First-principles data

According to HSE06@PBE, an AlBN₂(112̄0) slab (P3m1) (film 4.3 angstroms in thickness) has an electron affinity of 2.67 eV.
According to DFT-PBE, a zinc-blende silicon carbide(1 1 0) slab (H-passivated thin film, t = 9.2 Å) has an electron affinity of 3.09 eV.
At the LAK level, a (1 0 0)-oriented surface of potassium tetrafluorogallate (KGaF₄) (I4̄m2) (film 7.4 angstroms in thickness) shows an electron affinity of 3.27 eV.
At the PBE+D3(BJ) level, an Al₂NP(112̄0) slab (P3m1) (film 6.9 angstroms in thickness) shows an electron affinity of 3.57 eV.
According to DFT (r2SCAN), a sheet of BiSbSeTe2 (R3m) (3 layers) (remark: doubtful) has an electron affinity of 4.61 eV.
At the hybrid DFT (HSE06) level, a (1 1 1)-oriented surface of germanium (Ge) (H-passivated thin film, t = 10.0 Å) shows an electron affinity of 3.85 eV.
According to rSCAN, a (112̄0) surface slab of ZnSiCS (film thickness ~8 Å, plane indexed on the ordered lattice) has an electron affinity of 3.99 eV.
At the DFT-PBEsol level, a B₃AlN₄(112̄0) slab (P3m1) (film 5.4 angstroms in thickness) shows an electron affinity of 3.08 eV.
According to HSE06@PBE, a Cd₂MgSe₃(1 0 0) slab (I4̄m2) (film 4.3 angstroms in thickness) has an electron affinity of 3.48 eV.
At the DFT-PBEsol level, the (11-20) surface of CaAl2PbSi (P3m1) (4.3 Å film) shows an electron affinity of 3.57 eV.
According to HSE06@PBE, an ordered GaAs₀.₈Sb₀.₂(0 1 0) slab (Cm) (film 8.1 angstroms in thickness) has an electron affinity of 3.71 eV.
At the rSCAN level, a zinc-blende cadmium sulfide(1 1 0) slab (film 4.2 angstroms in thickness) shows an electron affinity of 3.87 eV. In the lab, CdS (P63mc) shows an electron affinity of 4.6 eV.
According to DFT-PBE, the (110) surface of In2Si2O7 (C2/m) (10.5 Å film) has an electron affinity of 5.16 eV.
At the LAK level, an ordered Sc₀.₈Al₀.₂N(0 1 0) slab (Immm) (film 4.4 angstroms in thickness) shows an electron affinity of 2.28 eV.
At the DFT-PBE level, an isolated sheet of bismuth oxybromide (BiOBr) shows an electron affinity of 5.11 eV.
According to DFT-PBEsol, a (0 0 1)-oriented surface of lutetium niobate (LuNbO₄) (P2₁) (film 10.7 angstroms in thickness) has an electron affinity of 0.92 eV.
At the PBE+D3(BJ) level, an ordered LiCl₀.₅Br₀.₅(1 1 0) slab (P4/mmm) (film 5.3 angstroms in thickness) shows an electron affinity of 1.55 eV.
At the DFT (r2SCAN) level, an isolated sheet of Bi₂Sb₄TeSe₈ shows an electron affinity of 4.90 eV.
At the DFT-PBEsol level, a neutral I vacancy (next to 3 Mg) in a sheet of CaMg2I6 (27-atom cell) shows an electron affinity of 3.37 eV.
At the DFT-PBE level, a MgCd₂O₃(112̄0) slab (P3m1) (film 8.7 angstroms in thickness) shows an electron affinity of 4.57 eV.
At the hybrid DFT (HSE06) level, an isolated sheet of rucklidgeite (PbBi₂Te₄) (2-layer slab) shows an electron affinity of 4.30 eV.
According to HSE06@PBE, an ordered Ga₀.₂Al₀.₈As(0 1 0) slab (Cm) (film 4.0 angstroms in thickness) has an electron affinity of 3.43 eV.
According to DFT (LDA), a (112̄0) surface slab of ordered Cd₀.₅Hg₀.₅S (~8 Å thick ({110} of the parent cubic lattice), outermost S replaced by Te) has an electron affinity of 4.37 eV.
At the DFT-PBE level, an AgLiCl₂(101̄0) slab (R3̄m) (film 6.4 angstroms in thickness) shows an electron affinity of 4.61 eV.
According to HSE06@PBE, an isolated sheet of ordered GeSe₀.₅Te₀.₅ (Pmc2₁) (1-layer-thick film) has an electron affinity of 3.22 eV.
At the PBE+D2 level, an isolated sheet of 4H-tin disulfide (3-layer slab) shows an electron affinity of 5.31 eV. In experiments on SnS2 (P-3m1), the electron affinity is 4.16 eV (single crystal, 300 K, slight surface contamination, possible band bending, XPS and IPES).
According to PBE+D3(BJ), an InBP₂(112̄0) slab (P3m1) (film 7.3 angstroms in thickness) has an electron affinity of 4.24 eV.
According to DFT-PBEsol, the (010) surface of Ta2O5 (Cmmm) (19.7 Å film) has an electron affinity of 4.78 eV. In experiments on Ta2O5 (phase not stated), the electron affinity is 3.3 eV.
According to DFT (r2SCAN), an isolated sheet of Ga₆Te₂SeS₃ (remark: doubtful) has an electron affinity of 4.08 eV.
According to DFT-PBE, the (11-20) surface of MgCd3Se2Te2 (P3m1) (9.0 Å film) has an electron affinity of 3.95 eV.
At the PBE0@PBE level, a (1 1 1)-oriented surface of silicon (Si) (H-passivated thin film, t = 6.3 Å) shows an electron affinity of 2.88 eV.
According to LAK, an ordered Sn₀.₂₅Si₀.₇₅(1 0 0) slab (C2/m) (H-passivated thin film, t = 13.2 Å) has an electron affinity of 3.45 eV.